Calculated properties

crystal	system	theory	remark	result
non-crystalline Al2O3 with 7.2 surface OH groups per square nanometer	reaction O-[C4H12NSi]* + Mo(NtBu)2(NMe2)2 → O-Mo(NtBu)2(NMe2)* + [C4H12NSi]NMe2 (Mo(NtBu)2(NMe2)2 = bis(tert-butylimido)bis(dimethylamido)molybdenum) at a full inhibitor layer of bis(dimethylamino)dimethylsilane (bound by SiMe2(NMe2)2 + H* → SiC4H12N* + C2H7N; 1.8 per nm²), less one molecule per cell,, 1.11 nm² cell, gas at 10 Pa	transition-state theory on rev-vdW-DF2//r2SCAN+rVV10	not checked against measurements; an unconfirmed saddle; crowded by its periodic images; one patch of a glass that a learned potential made; other bonds change too; the slab has a lower form; with estimated vibrations	log10[k(250 °C)/s⁻¹] for the adsorbed precursor state reacting -7.5
hydroxylated wurtzite ZnO(0001), with 5.6 bridging OH per nm²	bis(ethylcyclopentadienyl)ruthenium adsorbed on a full inhibitor layer of aniline (bound by aniline + OH* → C6H6N* + H2O; 4.9 per nm²), less one molecule per cell,, 1.44 nm² cell	transition-state theory on rev-vdW-DF2//r2SCAN+rVV10	not checked against measurements; the polar slab has an unscreened field; with estimated vibrations	decadic logarithm of the molecular desorption rate constant in s⁻¹ at 150 °C 12.5
NH2/H-terminated Si(100)-(2×1) (one of each per dimer, all NH2 on the same side of the dimer row)	reaction [C4H9S]* + Ru(EtCp)2 → EtCp* + [C4H9S]Ru(EtCp) (Ru(EtCp)2 = bis(ethylcyclopentadienyl)ruthenium) at a full inhibitor layer of butanethiol (bound by BuSH + NH2* → C4H9S* + NH3; 3.4 per nm²), 1.18 nm² cell, gas at 10 Pa	transition-state theory on rev-vdW-DF2//r2SCAN+rVV10	not checked against measurements; from a constrained structure, not a true saddle; with estimated vibrations	log10[k(250 °C)/s⁻¹] for the adsorbed precursor state reacting -36.1
bare Cu(111) vs. bare amorphous HfO2	initial uptake of methoxo(methyl)bis(methylcyclopentadienyl)hafnium with no inhibitor, precursor at 10 Pa	transition-state theory on r2SCAN+rVV10 (no better than guessing on published processes)	this method missed its lab check on sticking probabilities; first steps on ideal surfaces, not a film's selectivity; one patch of a glass that a learned potential made; the limits are for a further step that takes 1 s or no time; this approach missed its lab check on selectivity; uptake on Cu(111) may be too high; uptake on bare HfO2 may be too high	log10(r_Cu(111) / r_bare HfO2), lower limit, at 150 °C -5.3; log10(r_Cu(111) / r_bare HfO2), lower limit, at 250 °C -5.9; log10(r_Cu(111) / r_bare HfO2), lower limit, at 350 °C -6.1; upper limit of log10 of the precursor uptake rate on Cu(111) divided by that on the bare HfO2 surface at 150 °C -0.1; upper limit of log10 of the precursor uptake rate on Cu(111) divided by that on the bare HfO2 surface at 250 °C -0.9; upper limit of log10 of the precursor uptake rate on Cu(111) divided by that on the bare HfO2 surface at 350 °C -1.9
bare W(110)	reaction Ru(tmm)(CO)3 → Ru(tmm)(CO)2* + CO* (Ru(tmm)(CO)3 = tricarbonyl(trimethylenemethane)ruthenium) at a full inhibitor layer of aniline (bound by aniline → C6H6N* + ½ H2; 2.7 per nm²), 1.48 nm² cell	r2SCAN+rVV10	not checked against measurements	saddle-point energy relative to the isolated reactants -0.38 eV; activation barrier from the adsorbed state 0.34 eV; shift of the transition-state energy by the inhibitor, inhibited less uninhibited surface, each at its best site 5.35 eV; ΔEr for forming the adsorbed products from the non-interacting reactants -1.31 eV
bare amorphous HfO2	reaction O-[C3H9Si]* + Hf(NMe2)4 → O-Hf(NMe2)3* + [C3H9Si]NMe2 (Hf(NMe2)4 = tetrakis(dimethylamido)hafnium) at a full inhibitor layer of (dimethylamino)trimethylsilane (bound by SiMe3(NMe2) → SiC3H9* + C2H6N*; 0.8 per nm²), 1.19 nm² cell, gas at 10 Pa	transition-state theory on optB88-vdW//r2SCAN+rVV10	not checked against measurements; one patch of a glass that a learned potential made; with estimated vibrations	log10 of the net rate per site in s⁻¹ at 150 °C, ignoring competing reactions -2.5; log10 of the net rate per site in s⁻¹ at 250 °C, ignoring competing reactions -3.4; log10 of the net rate per site in s⁻¹ at 350 °C, ignoring competing reactions -4.2
bare Ir(111)	tricarbonyl(trimethylenemethane)ruthenium adsorbed on a full inhibitor layer of (dimethylamino)trimethylsilane (bound by SiMe3(NMe2) → SiC5H14N* + ½ H2; 1.9 per nm²), 1.59 nm² cell	r2SCAN+rVV10	not checked against measurements; it binds more strongly between the inhibitors	energy of molecular adsorption, with negative values meaning bound -0.68 eV
Ru(0001)-(2×2)-O (0.25 ML, hcp sites)	reaction Ru(tmm)(CO)3 → Ru(tmm)(CO)2* + CO* (Ru(tmm)(CO)3 = tricarbonyl(trimethylenemethane)ruthenium) at a full inhibitor layer of (dimethylamino)trimethylsilane (bound by SiMe3(NMe2) → SiC3H9* + C2H6N*; 1.1 per nm²), less one molecule per cell,, 1.76 nm² cell, gas at 10 Pa	transition-state theory on rev-vdW-DF2//r2SCAN+rVV10	not checked against measurements; with estimated vibrations	Arrhenius activation energy for reaction from the adsorbed state (250 °C) 0.39 eV; log10[k(250 °C)/s⁻¹] for the adsorbed precursor state reacting 9.3; log kb (base 10, backward reaction, s⁻¹) at 250 °C 6.9; log10 of forward reaction events per site per second at 250 °C, disregarding the reverse reaction 4.2
amorphous WO3 with 4.1 OH per nm² (a model of tungsten's native oxide), carrying the product of O-H* + Mo(cht)(CO)3 → O-Mo(CO)3(cht·H)*	reaction Mo(CO)3(cht·H)* + H2 → MoH(CO)3* + cht·H2, 1.46 nm² cell	HSE06-D3(BJ)//r2SCAN+rVV10	not checked against measurements; a higher saddle may lie on the way; one patch of a glass that a learned potential made; the precursor's own reaction is doubtful	activation barrier from the adsorbed state 1.20 eV; saddle-point energy relative to the isolated reactants 1.07 eV
bare (110) face of NiAl	reaction [C4H9S]* + Hf(NMe2)4 → NMe2* + [C4H9S]Hf(NMe2)3 (Hf(NMe2)4 = tetrakis(dimethylamido)hafnium) at a full inhibitor layer of butanethiol (bound by BuSH → C4H9S* + ½ H2; 6.5 per nm²), 0.92 nm² cell	r2SCAN+rVV10	not checked against measurements; a higher saddle may lie on the way; a surface atom is drawn up, over an unknown barrier; an inhibitor lifts off the surface, over an unknown barrier; from a constrained structure, not a true saddle; includes a rearrangement of the surface; the products lie above the transition state; the top may be a constrained point on the way into the layer	saddle-point energy relative to the isolated reactants 2.09 eV
amorphous Si3N4 with 4.3 NH2 and 4.3 NH per nm², carrying the product of N-H* + Ru(acac)2(CO)2 → N-Ru(acac)(CO)2* + Hacac	reaction Ru(acac)(CO)2* + H2 → RuH(CO)2* + Hacac, 2.33 nm² cell, gas at 10 Pa	transition-state theory on HSE06-D3(BJ)//r2SCAN+rVV10	not checked against measurements; its edge-sharing tetrahedra may be unusually reactive; one patch of a glass that a learned potential made; the precursor's own reaction is doubtful; the slab has a lower form	log10 of the net rate per site in s⁻¹ at 150 °C, ignoring competing reactions -5.1; log10 of the net rate per site in s⁻¹ at 250 °C, ignoring competing reactions -3.7; log10 of the net rate per site in s⁻¹ at 350 °C, ignoring competing reactions -2.7; log10 of the net rate per site in s⁻¹ at 450 °C, ignoring competing reactions -2.0
bare (100) face of TiN	reaction [C8H17S]* + Ru(EtCp)2 → EtCp* + [C8H17S]Ru(EtCp) (Ru(EtCp)2 = bis(ethylcyclopentadienyl)ruthenium) at a full inhibitor layer of 1-octanethiol (bound by OctSH → C8H17S* + ½ H2; 5.6 per nm²), 1.78 nm² cell	r2SCAN+rVV10	not checked against measurements; from a constrained structure, not a true saddle; its electronic state is in doubt	activation barrier from the adsorbed state 13.08 eV
hydroxylated monoclinic ZrO2(-111) with 4.5 bridging OH nm⁻²	reaction O-H* + Ru(acac)3 → O-Ru(acac)2* + Hacac (Ru(acac)3 = tris(acetylacetonato)ruthenium), 1.33 nm² cell	r2SCAN+rVV10	this method missed its lab check on barriers; a lower, reacted state exists; crowded by its periodic images	activation barrier from the adsorbed state 0.85 eV
(0001) surface of wurtzite CoO bearing 5.7 bridging OH groups per square nanometre, representing cobalt native oxide	reaction C3H9Si* + H2O → C3H10OSi + H* at a full inhibitor layer of (dimethylamino)trimethylsilane (bound by SiMe3(NMe2) + H* → SiC3H9* + C2H7N; 2.8 per nm²), 1.40 nm² cell, gas at 10 Pa	transition-state theory on r2SCAN+rVV10	this method missed its lab check on layers' densities and losses; a higher saddle may lie on the way; a lower path may exist; includes a rearrangement of the surface; the saddle covers only part of the step; with estimated vibrations	log10 of the net rate per site in s⁻¹ at 150 °C, ignoring competing reactions -10.5; log10 of the net rate per site in s⁻¹ at 250 °C, ignoring competing reactions -8.4; log10 of the net rate per site in s⁻¹ at 350 °C, ignoring competing reactions -7.0; log10 of the net rate per site in s⁻¹ at 450 °C, ignoring competing reactions -6.0
Mo(110) (clean surface)	MoCl5 adsorbed on a full inhibitor layer of FC6H4NH2 (bound by FC6H4NH2 → C6H5NF* + ½ H2; 2.6 per nm²), 1.54 nm² cell	r2SCAN+rVV10	the adsorbed precursor is ionized, so this holds only at about one per cell	shortest Cl–H distance between the molecule and an inhibitor (Cl in the molecule, H in the inhibitor) 2.49 Å; vertical position of the precursor's Mo atom relative to the topmost non-hydrogen atom of the unperturbed layer, positive above 1.3 Å; net Bader charge of the adsorbed molecule -0.86 e
fluorine-functionalized amorphous SiO2 at a coverage of 4.1 F/nm²	reaction RuCp2 → Ru(C5H5)* + C5H5* (opening one of the surface's Si-O bonds; RuCp2 = bis(cyclopentadienyl)ruthenium), 1.45 nm² cell	HSE06-D3(BJ)//r2SCAN+rVV10	r2SCAN+rVV10 missed its lab check on barriers; one patch of a glass that a learned potential made; the slab has a lower form	activation barrier from the adsorbed state 3.51 eV; saddle-point energy relative to the isolated reactants 2.78 eV
Co(0001) (clean surface)	Co(CO)3(NO) adsorbed, 0.84 nm² cell	rev-vdW-DF2//r2SCAN+rVV10	this method missed its lab check on desorption	energy of molecular adsorption, with negative values meaning bound -2.57 eV
Ge(100)-(2×1), with one H on each dimer atom	reaction Ge-H* + MoOCl4 → Ge-Cl* + MoHOCl3, 1.28 nm² cell, gas at 10 Pa	transition-state theory on r2SCAN+rVV10	this method missed its lab check on sticking probabilities; an electron probably moves on adsorption	Arrhenius activation energy for reaction from the adsorbed state (250 °C) 0.87 eV; log10 of the frequency factor for reaction of the adsorbed molecule in s⁻¹ at 250 °C 12.1; log10[k(250 °C)/s⁻¹] for the adsorbed precursor state reacting 3.7
clean distorted cubic-phase TaN(100)	reaction BuSH → SBu* + H* (by S-H scission, with the H going to the surface's N; BuSH = butanethiol), 1.54 nm² cell	RPBE//r2SCAN+rVV10	r2SCAN+rVV10 missed its lab check on barriers; a structure isn't fully relaxed; its electronic state is in doubt; the ideal slab's distortion is peculiar to this cell	activation barrier from the adsorbed state 0.47 eV; saddle-point energy relative to the isolated reactants 0.48 eV
Cu(111) (clean surface)	reaction CoCp(CO)2 → Co(C5H5)(CO)* + CO* (CoCp(CO)2 = dicarbonyl(cyclopentadienyl)cobalt), 0.88 nm² cell, gas at 10 Pa	transition-state theory on rev-vdW-DF2//r2SCAN+rVV10	this method missed its lab check on sticking probabilities; a structure isn't fully relaxed; the product can fall back, so it assumes a further step that takes 1 s	log10 of the net rate per site in s⁻¹ at 150 °C, ignoring competing reactions -0.9; log10 of the net rate per site in s⁻¹ at 250 °C, ignoring competing reactions -3.3; log10 of the net rate per site in s⁻¹ at 350 °C, ignoring competing reactions -4.9; log10 of the net rate per site in s⁻¹ at 450 °C, ignoring competing reactions -6.0
disordered RuO2 on Ru(0001) with an OH density of 3.8 nm⁻² (ruthenium native-oxide model)	reaction O-H* + HfCpCl3 → O-HfCl3* + CpH (HfCpCl3 = trichloro(cyclopentadienyl)hafnium), 1.57 nm² cell	optB88-vdW//r2SCAN+rVV10	r2SCAN+rVV10 missed its lab check on barriers; a structure isn't fully relaxed; its electronic state is in doubt; one patch of a glass that a learned potential made	saddle-point energy relative to the isolated reactants -0.87 eV
Cu2O(100) with 5.6 bridging OH per nm² (a model of copper's native oxide), carrying the product of Ru(C6H6)(chd) → C12H13Ru* + H* (by C-H scission, and then H2O leaves to the gas, taking the surface's OH with it)	reaction Ru(chd)(C6H5)* + H2 → RuH(C6H5)(chd·H)*, 1.43 nm² cell	HSE06-D3(BJ)//r2SCAN+rVV10	not checked against measurements; the precursor's own reaction is doubtful	reaction energy with the products still adsorbed and the surface annealed, referenced to the separated reactants -0.38 eV
AlN(0001) with 75% of the surface Al atoms bearing NH2 and 25% bearing NH3	reaction N-H* + Si(nPr)(OMe)3 → N-Si(nPr)(OMe)2* + MeOH (Si(nPr)(OMe)3 = trimethoxy(propyl)silane), 1.00 nm² cell	ωB97M-V//r2SCAN+rVV10	r2SCAN+rVV10 missed its lab check on barriers; a higher saddle may lie on the way; an unconfirmed saddle; the polar slab has an unscreened field	activation barrier from the adsorbed state 2.13 eV; saddle-point energy relative to the isolated reactants 1.22 eV
Si0.5Ge0.5(100), with OH on each dimer's Si and H on its Ge, on alternate sides of the row	MoO2Cl2 adsorbed, 1.22 nm² cell, gas at 10 Pa	transition-state theory on r2SCAN+rVV10	not checked against measurements; a lower, reacted state exists; one random arrangement of the alloy	log10 of the equilibrium fractional coverage by the intact molecule at 250 °C, ignoring reactions -5.6